First-principles data

compound; symmetry; case; method; remark; result; experiment
NbMnRu2; P4/mmm, No. 123; Nb(Mn) (q = 0), 32-atom cell; DFT-r2SCAN; -; "DOS within ~0.4 eV of E_F 0.494 states/eV per atom; spin polarization P close to the Fermi level 48.87 %; total spin magnetic moment of the cell 29.46 Bohr magnetons; largest local magnetic moment (spin contribution) 3.907 Bohr magnetons"; -
PtAg; -; (110) film, about 8 Å thick ({100} on the underlying cubic axes), with Cu for the outermost Ag; DFT-r2SCAN; -; E_vac − E_F 5.0 eV; -
rutile vanadium dioxide; P4_2/mnm, No. 136; Se(O), 1 in 16; DFT-r2SCAN; doubtful: the cell may not be fully relaxed; spin polarization P close to the Fermi level 83.58 %; -
Sr7Bi3O2; I4/mmm, No. 139; V(O) (q = 0), 24-atom cell, from the pure elements; DFT-PBEsol; -; ΔE_f 6.3 eV; -
Ti3Sn5O16; C2, No. 5; -; DFT-r2SCAN; -; atomic volume 11 Å^3/atom; -
VSiO3; -; (001) film, about 10 Å thick (on the ordered crystal's own axes), with Se for the outermost O; DFT-HSE06; -; largest local magnetic moment (spin contribution) 2.381 Bohr magnetons; -
Nb5IrRh4; P4/mmm; (101) surface, 5.6 Å film; DFT-PBEsol; -; E_vac − E_F 4.2 eV; -
NiAs-type BaO; P63/mmc; (10-10) surface, 6.5 Å film; DFT-HSE06; -; surface formation energy 0.6 J/m²; -
Hf3AlN; Cmcm, No. 63; W(Hf) (15-fold site), 1 in 18; r²SCAN+SOC; doubtful: it includes the strain energy of another functional's geometry; ΔE_sub 1.7 eV; -
Zr8Au; I4/mmm, No. 139; (001) facet, 8.4 Å film; HISS; -; calculated energy gap 0.0 eV; -
ordered AgTe0.5S0.5; Pc, No. 7; V(Ag) (q = 0) (next to 3 Ag, 2 S and 1 Te), 32-atom cell, from the pure elements; DFT-PBEsol; -; ΔE_f 0.3 eV; -
Fr2ZnF5; P4/mmm; -; DFT-r2SCAN; -; DOS within ~0.4 eV of E_F 0.591 states/eV per atom; -
zinc-blende beryllium telluride; -; -; PBEsol0; -; "calculated maximum bandgap in the neighbourhood of the Fermi energy 3.370 eV; calculated HOMO-LUMO gap 3.370 eV"; band gap 2.8 eV
In2GeSTe2; I4mm, No. 107; As(S), 1 in 5; DFT-PBEsol; -; DOS within ~0.4 eV of E_F 0.378 states/eV per atom; -
Mg2CrMn3S8; R-3m; As substituting for S (next to 1 Mg and 3 Mn), 1 in 16; DFT-r2SCAN; -; "DOS within ~0.4 eV of E_F 0.288 states/eV per atom; spin polarization P close to the Fermi level 99.85 %; total spin magnetic moment of the cell 29 Bohr magnetons; largest local magnetic moment (spin contribution) 4.005 Bohr magnetons"; -
LuAgSn; P31m, No. 157; Bi(Sn) (next to 3 Ag and 6 Lu), 1 in 9; DFT-PBEsol; -; ΔE_sub 0.6 eV; -